AlN (P63mc) with Te on 1.39% of the N sites (6.7×10²⁰ cm⁻³), periodic array of neutral dopants, at the undoped r2SCAN lattice, site symmetry m, no spin-orbit coupling | LAK on r2SCAN geometries (remark: not checked against measurements) | CBM weight on Te: 0.4 % | conduction band edge spin splitting (minority minus majority): -0.173 eV